According to PET-OMat-S (machine-learned potential), TiZrLi4Si2O10 (No. 99) ((001) plane strained biaxially by -2.4%) has an atomic volume of 11 Å3/atom.